Calculated properties

Task: estimate the HSE06+SOC result for ReNCl4 in I4.
Answer: intrinsic carrier concentration at 900 K 7.8e+15 cm⁻³

Task: estimate the HSE06+SOC result for CB electrons in Rb2B12H12 in Fm-3.
Answer: thermoelectric power (TEP) at 300 K with doping of 1e+18 per cubic centimetre -421 uV/K, thermoelectric power (TEP) at 300 K with doping of 1e+19 per cubic centimetre -229 uV/K and thermoelectric power (TEP) at 300 K with doping of 1e+20 per cubic centimetre -79 uV/K

Task: estimate the r2SCAN result for HoNiBi in F-43m (at 300 K).
Answer: lattice thermal conductivity κ_L 11 W/mK, lattice thermal conductivity κ_l in the absence of isotopic disorder 11 W/mK, lattice thermal conductivity of a polycrystal with 100 nm grains 7.3 W/mK, thermal diffusivity of the lattice 6.2 mm²/s, constant-volume volumetric heat capacity ρc_v 1.83 MJ/(m³ K) and heat-capacity-weighted anharmonic phonon linewidth as a percentage of frequency 0.74

Q: What does r2SCAN give for SrSiO3 in Pna2_1 (at 300 K)?
A: The lattice thermal conductivity κ_L is 3.8 W/mK, the lattice thermal conductivity κ_l in the absence of isotopic disorder is 3.8 W/mK, the lattice thermal conductivity of a polycrystal with 100 nm grains is 2.7 W/mK, the thermal diffusivity of the lattice is 2.3 mm²/s, the constant-volume volumetric heat capacity ρc_v is 1.69 MJ/(m³ K) and the heat-capacity-weighted anharmonic phonon linewidth as a percentage of frequency is 2.5.

Task: estimate the PBEsol+U result for the iron rhodium niobium oxide FeRhNbO6 in P4_2nm.
Answer: largest thickness-shear coupling k² 2.3 %, maximum effective transverse piezoelectric stress constant of a clamped thin film 1.11 C/m2 and maximum energy harvesting figure of merit 2.4 GPa

Q: What does r2SCAN give for the gallium aluminum phosphide GaAl2P3 in Cc (remark: signs depend on the cell's orientation)?
A: The EO coefficient r33 is 1.21 pm/V, the EO coefficient r62 is 0.82 pm/V, the EO coefficient r21 is 0.82 pm/V, the EO coefficient r11 is -0.80 pm/V, the EO coefficient r42 is -0.58 pm/V and the EO coefficient r51 is -0.57 pm/V.

Q: What does r²SCAN+U give for CuNiFe4O8 in C2/m (at 300 K)?
A: The κ_L ∥ a (within one 100 nm grain) is 8.1 W/mK, the grain-interior phonon thermal conductivity parallel to b at 100 nm grain size is 11 W/mK and the c-axis lattice thermal conductivity of a single 100 nm grain is 9.7 W/mK.

Task: estimate the r2SCAN result for intermetallic NdNi2Al3 in P6/mmm.
Answer: one-dimensional rms displacement of Nd atoms at 298 K 0.071 Å, one-dimensional rms displacement of Ni atoms at 298 K 0.092 Å and one-dimensional rms displacement of Al atoms at 298 K 0.077 Å

Task: estimate the r2SCAN result for intermetallic MgRhIr2 in Imm2.
Answer: a-axis resistivity at 300 K 7.2 μΩ·cm, b-axis resistivity at 300 K 20 μΩ·cm and ρ_c(300 K) 12 μΩ·cm

Task: estimate the r²SCAN+U result for BiMnO(PO4) in P2_1/c (at 300 K).
Answer: a-axis lattice thermal conductivity 1.7 W/mK, lattice contribution to the b-axis thermal conductivity 1.5 W/mK and κ_L along c 1.9 W/mK

Task: estimate the r2SCAN result for the magnesium cadmium sulfide MgCdS2 in P-4m2 (remark: signs depend on the cell's orientation).
Answer: piezoelectric constant e15 0.29 C/m2 and piezoelectric constant e31 0.32 C/m2

Q: What does r2SCAN give for Ba3Al(BO3)3 in R-3 (at 600 K)?
A: The κ_L ∥ a (within one 100 nm grain) is 1.3 W/mK, the grain-interior phonon thermal conductivity parallel to b at 100 nm grain size is 1.3 W/mK and the c-axis lattice thermal conductivity of a single 100 nm grain is 1.9 W/mK.

Task: estimate the HSE06 result for CsTbS2 in R-3m.
Answer: high-frequency relative permittivity 4.52, refraction index 2.13, Δn 0.118, sub-gap reflectivity R 0.130 and electronic polarizability 14.9 Å³ per formula unit

Task: estimate the r²SCAN+SOC result for CB electrons in titanium iron platinum antimonide Ti2FePtSb2 in I-42d (remark: The undoped crystal's own electrons and holes change the coefficient by 10 μV/K or more up to 10¹⁹ per cm³ at 900 K, and the second set's often at heavier doping and lower temperature too. Those values hang on the gap, and on giving electrons and holes the same relaxation time. HSE06 gives these bands a gap of 1.55 eV).
Answer: maximum PF/τ at 300 K 10 ×10¹⁰ W/(m K² s), maximum PF/τ at 600 K 26 ×10¹⁰ W/(m K² s) and maximum PF/τ at 900 K 39 ×10¹⁰ W/(m K² s)

Task: estimate the r²SCAN+U and HSE06 result for the iron vanadium fluoride FeVF6 in R-3.
Answer: total (electronic + ionic) dielectric constant 7.5

Q: What does r2SCAN give for double perovskite Ba2CdReO6?
A: The shortest Re–O bond length is 1.92 Å, the shortest Cd–O bond length is 2.25 Å and the shortest Ba–O bond length is 2.95 Å.